Simulation summary

RPBE predicts that diffusion of gallium in bulk ruthenium (remark: the same calculation in r2SCAN missed its lab check) has a migration energy of the Ga–vacancy pair on Ru sites of 2.02 eV.